First-principles data

Task: estimate the DFT-PBEsol result for Co2 Mg1 Ta1 (No. 123) ((001) plane strained biaxially by +1.6%, remaining dimensions unchanged).
Answer: density of electronic states g(E) within roughly 0.2 eV on either side of the Fermi level 0.797 states/eV per atom, mean magnitude of the group velocity on the Fermi surface 2.635 10⁵ m/s, DOS spin polarization near E$_{F}$ 24.87 %, maximum atom-resolved spin moment 0.337 μB, strain energy 8.708 meV/atom and average in-plane stress (tensile positive) 5.894 GPa

Task: estimate the DFT (LDA) result for Al (aluminum) (No. 63).
Answer: density of electronic states g(E) within roughly 0.2 eV on either side of the Fermi level 0.396 states/eV per atom and mean magnitude of the group velocity on the Fermi surface 12.96 10⁵ m/s